- Ti2Ag3Al3 (Pmmm, No. 47): PBEsol+DMFT largest lasting moment of a d shell in the paramagnet 0.352 μB, largest instantaneous moment of a d shell 1.731 μB, mass enhancement of the quasiparticles 1.246
- α-cristobalite GeO2 (101), 8.2 Å film: hybrid DFT (HSE06) surface energy 0.63 J/m²
- HfPt2NiSi4 (Pm), Pd substituting for Pt (9-fold site), 1 in 8: r2SCAN+SOC density of states within about 0.4 eV of the Fermi level 0.337 states/eV per atom
- Hf4Fe4Ir2Rh2AlIn3 (Fmm2): rev-vdW-DF2 (remark: doubtful: it includes the strain energy of another functional's geometry) energy of mixing from Hf2Fe2IrRhAl2 and Hf2Fe2IrRhIn2 in the P-4m2 structure 1.680 meV/atom
- Hf4TaMo3Ge4 (Pm, No. 6): MACE-MPA-0 (machine-learned potential) energy of formation -0.57 eV per atom
- PdAu4Ag3 (I4/mmm, No. 139): PET-OMat-S (machine-learned potential) bulk modulus 117 GPa
- AgCu5 (Cmmm, No. 65): BEEF-vdW (remark: doubtful: it includes the strain energy of another functional's geometry) energy of formation 0.09 eV per atom
- CrTiZrN3 (I4mm): HISS largest spin moment on one atom 2.859 μB
- La4GeAs2 (I-42d, No. 122), silicon at the germanium position (SiGe), 1 in 4: hybrid DFT (HSE06) density of states within about 0.4 eV of the Fermi level 0.722 states/eV per atom
- A15 Cr3Ir, gallium at the iridium position (GaIr), 1 in 8: MACE-MPA-0 (machine-learned potential) substitution energy 0.05 eV
- FeIr2Pt, (100) thin film, about 8 Å thick: MS-B86bl density of states within about 0.2 eV of the Fermi level 0.958 states/eV per atom, spin polarisation near the Fermi level -12.38 %, largest spin moment on one atom 3.209 μB
- CdAs2 (I4122, No. 98), gold at the cadmium position (AuCd), 1 in 8: DFT (r2SCAN) lattice constant a 8.030 Å, lattice constant c 4.701 Å, mean distance from the doped site to its 4 nearest neighbours 2.608 Å, change in volume per atom -0.965 %
- ordered Ba0.5Ca0.5Y2O4 (F-43m, No. 216): DFT (PBEsol) energy of formation -3.38 eV per atom
- CsLiMgS2 (I-4m2), (100) surface, 4.2 Å film: SCAN+rVV10 ionization potential 4.78 eV
- TaNbRu4Co2 (P4/mmm), neutral Nb-on-Ta antisite, 32-atom cell: BEEF-vdW density of states within about 0.4 eV of the Fermi level 1.090 states/eV per atom
- CaZnPtGe2 (100) (I-4m2, No. 119), 8.3 Å film: r2SCAN+SOC surface energy 0.95 J/m²